Ca(SCN)2·4H2O (P3_221)
functional: r2SCAN+rVV10
minimum oxygen–hydrogen bond distance d_min: 0.97 Å
minimum carbon–nitrogen bond distance d_min: 1.17 Å
minimum carbon–sulfur bond distance d_min: 1.64 Å
minimum calcium–oxygen bond distance d_min: 2.41 Å

Pr2AuP3 (Pnma)
functional: r²SCAN
reflectance (λ = 450 nm): 46 %
reflectance (λ = 550 nm): 45 %
reflectance (λ = 633 nm): 44 %
reflectance (λ = 650 nm): 44 %